At the DD-r2SCAN level, Si_B in c-BN (ground-state configuration in each charge state) (remark: not checked against measurements) shows a min eig(P_ij), elastic dipole tensor, q = -1, E_F − E_VBM = 0 (positive for expansion) of 15.8 eV, an intermediate principal value of the elastic dipole tensor (positive = expansive) for charge state -1, Fermi level at the VBM of 29.7 eV and an elastic dipole tensor, max. principal value (q = -1, E_F at VBM, > 0 for expansion) of 33.9 eV.
At the DFT-PBEsol level, monoclinic (P21/c) HfO2 with Ca on 6.25% of the cation sites and compensating vacancies on 3.12% of the O sites (clamped to the polar phase's (001) plane at -2% biaxial strain, in its own lowest orientation, one quasi-random Hf30Ca2O62 cell) (remark: not checked against measurements) shows a tr(ε^S)/3 (static, relative) of 17.0, an out-of-plane static dielectric constant (constant strain, long axis parallel to the film normal, twofold axis perpendicular to it) of 15.0, a mean high-frequency relative permittivity of 4.86, a lowest principal static dielectric constant at constant strain of 14.7, a middle principal static relative permittivity at fixed strain of 17.8 and a highest principal static relative permittivity at constant strain of 18.4.
At the HSE06 on r2SCAN geometries level, an O atom (bonded to 1 In and 2 Zn; 3.32 Å from the defect) at interstitial H (charge -1; as H on metal; nearest metals In at 1.7 Å, Zn at 3.2 Å, Ga at 3.4 Å, Ga at 3.7 Å and Zn at 3.8 Å) in low-density a-InGaZnO4 model with ρ = 4.75 g·cm⁻³ (remark: such values missed their lab check; a learned potential made the glass; usually not the lowest form at this charge) shows a C_Q(¹⁷O) of 4.55 MHz.
At the HSE06-D3(BJ)//r2SCAN+rVV10 level, the reaction Hf* + 4 F* + Al(CH3)3(g) → Hf vacancy + HfF3(CH3)(g) + AlF(CH3)2(g) at a top Hf atom (originally bonded to already come out onto the surface, 6.3 Å from its site, and has 6 F) on fluorinated monoclinic HfO2(-111), with 18.3 F per nm² (in a rebuilt form of the surface, 1.31 nm² cell) (remark: r2SCAN+rVV10 missed its lab check on which materials etch; the surface has many rebuilt forms, and lower ones may exist; the surface is metastable, as it has a lower form) shows an overall reaction energy per atom removed of 2.75 eV.